Simulation summary

Formula	Symmetry	Case	Functional	Lowest energy change on exchanging the positions of two dissimilar atoms [eV]
kyawthuite (bismuth antimonate)	C2/c	-	DFT-r2SCAN	2.65
Mg2BaKSi2	P4mm	elements: metals	DFT-r2SCAN	-0.02
Mn2CaGe2	I4/mmm	elements: metals	DFT-r2SCAN	2.60
Er2ZnS4	Pnma	-	DFT-r2SCAN	1.99
ilmenite-type zinc metatitanate	R-3	-	DFT-r2SCAN	0.99
cadmium tin phosphide chalcopyrite	-	-	DFT-r2SCAN	0.96
AlInCu2S4	I-4	-	r²SCAN+rVV10	0.09
SnBeAg2Te4	I-4	elements: metals	DFT-r2SCAN	0.74
HgNa3Rb	P21/m	-	r²SCAN+rVV10	0.16
InCdAgPo3	C2221	elements: metals	r²SCAN+rVV10	0.13
SnAlPd	F-43m	-	DFT-r2SCAN	0.20
CdCu2SiS4	Pmn21	-	DFT-HSE06	0.40
Pd5TbGe	P4/mmm	elements: metals	DFT-PBEsol	2.99
AlNi2Ca	P63/mmc	-	DFT-r2SCAN	0.85
Sn3Ni8Mn5	R-3m	-	DFT-r2SCAN	0.18
B20 manganese monosilicide	-	-	DFT-r2SCAN	2.74
chalcopyrite MgSiAs2	I-42d	-	r²SCAN+rVV10	1.74
pilsenite (Bi4Te3)	-	elements: metals	DFT-r2SCAN	0.07
Al4SiC4	P63mc	-	DFT-r2SCAN	-0.82
TaCoIr	P63/mmc	-	DFT-r2SCAN	0.65
Ti5Si4	P41212	-	DFT-r2SCAN	3.69
CoFe8	I4/mmm	-	DFT-r2SCAN	0.04
CuNd4Te3	Pm-3m	elements: metals	DFT-r2SCAN	-1.29
BiAsO4	I41/a	-	DFT-r2SCAN	4.54